First-principles data

At the r2SCAN level, Ca2Cu3Ga (space group Cm) shows an intrinsic resistivity at 300 K of 35 uOhm cm. At the r2SCAN level, Mg3Rh2PdIn3 (space group P-62m) shows an intrinsic resistivity at 300 K of 17 uOhm cm. At the PBEsol level, Mg3Ca (space group P6_3/mmc) (on the lattice of Mg3Y) shows an intrinsic resistivity at 300 K of 12 uOhm cm. According to r2SCAN, HfTiSi (space group P4/nmm) has an intrinsic resistivity at 300 K of 34 uOhm cm. According to r2SCAN, Ta2WNb2 (space group I4mm) has an intrinsic resistivity at 300 K of 15 uOhm cm. According to r2SCAN, BaAgCu (space group P-6m2) has an intrinsic resistivity at 300 K of 14 uOhm cm. At the r2SCAN level, HfZrMoAu (space group F-43m) shows an intrinsic resistivity at 300 K of 20 uOhm cm. At the PBEsol level, MoRh6Sn (space group P4/mmm) shows an intrinsic resistivity at 300 K of 16 uOhm cm. At the r2SCAN level, Ta2NbHfN4 (space group Pmm2) shows an intrinsic resistivity at 300 K of 32 uOhm cm. According to PBEsol, Ir2MgGa (space group Fm-3m) has an intrinsic resistivity at 300 K of 3 uOhm cm. At the r2SCAN level, CaRhAg (space group Imma) shows an intrinsic resistivity at 300 K of 41 uOhm cm. At the PBEsol level, Ru3Rh (space group P63/mmc) shows an intrinsic resistivity at 300 K of 8 uOhm cm. According to r2SCAN, VWCN (space group P3m1) (-0.8% uniaxial strain along [11-20]) (remark: doubtful) has an intrinsic resistivity at 300 K of 24 uOhm cm. According to PBEsol, Sc2Ge (space group P4/nmm) (on the lattice of Ti2Ge) has an intrinsic resistivity at 300 K of 43 uOhm cm. According to r2SCAN, LaTaSi (space group P4/nmm) has an intrinsic resistivity at 300 K of 43 uOhm cm. According to PBEsol, La3CoAl3Si2 (space group P-62m) has an intrinsic resistivity at 300 K of 56 uOhm cm.